DFT results

- reaction 3 Ni(CH2CHCH2)2(g) + SiH4(g) → Ni3Si(s) + 5 CH3CHCH2(g) + CH2CCH2(g): RPBE//rev-vdW-DF2 (remark: this method missed its lab check, putting depositions too far uphill) electronic reaction energy -4.96 eV, reaction free energy with each gas at 1 bar (200 °C) -6.54 eV, reaction free energy with each gas at 1 bar (300 °C) -6.93 eV, reaction free energy with each gas at 1 bar (400 °C) -7.30 eV
- one Fe atom on free-standing monolayer 1H-MoS2 with a vacancy of one Mo and all its six S neighbours, where it lands, in a periodic sheet of 74 atoms: r2SCAN+rVV10 highest filled level relative to the vacuum (on the atom's side) -5.84 eV, lowest empty level relative to the vacuum (on the atom's side) -5.68 eV
- Ag(111) (clean surface), ordered monolayer of the thiol C12H26S (R-SH → RS* + ½ H2, R = dodecyl), surface density 4.63 molecules per nm², 1 in each cell: BEEF-vdW on rev-vdW-DF2 geometries (remark: this kind of calculation missed its lab check; without the metal adatoms that real thiolates bind; such changes were mostly too negative) change in work function on coating -0.35 eV
- bare (110) face of molybdenum, pinacolborane adsorbed, slab cell with a surface area of 1.12 nm²: r2SCAN+rVV10 molecular adsorption energy (negative if bound) -2.12 eV
- H-terminated Si(100)-(2×1) with one H per dimer atom, reaction Si-H* + SiHCl3 → Si-SiHCl2* + HCl (ligand exchange on a hydrogen-ended surface), lateral cell area of 1.18 nm²: HSE06-D3(BJ)//r2SCAN+rVV10 (remark: not checked against measurements) adsorption energy before reaction (negative if bound) -0.42 eV, reaction energy (from the separated reactants to the separated products) 0.33 eV, reaction energy (from the separated reactants to the adsorbed products, before desorption) 0.15 eV, desorption energy of the gaseous product 0.18 eV
- clean SrO-terminated (001) surface of tetragonal SrTiO<sub>3</sub>, etch step CF3I(g) → CF3 (on 1 O and 2 Sr) + I (on 2 Sr) (CF3I breaking its C-I bond), A = 1.21 nm² per surface cell: r2SCAN+rVV10 I-C distance at the transition state (a bond that the reaction breaks) 2.52 Å, lower bound on the transition state's imaginary frequency 285 cm-1
- anatase titanium dioxide, Ge<sub>Ti</sub>, dopant-favourable growth limit, (Δμ_Ge, Δμ_Ti) = (-3.25, -7.8) eV with respect to the elements: r2SCAN with HSE06 band edges + a polaron self-interaction correction (remark: not checked against measurements) formation energy with Fermi level at valence band top (charge +1) -0.21 eV
- polar orthorhombic (Pca21) HfO2 with Y on 6.25% of the cation sites and compensating vacancies on 1.56% of the O sites, with the dopants filling adjacent cation planes in turn, normal to the polar phase's b axis, stress-free, Hf30Y2O63 cell, uniform polarization reversal with the polar and spacer layers swapping roles: LDA (remark: not checked against measurements) energy of the reversed state relative to the start, with the dopants left in place 10.4 meV per formula unit, spontaneous polarization (half the charge switched along c) 52.1 μC/cm²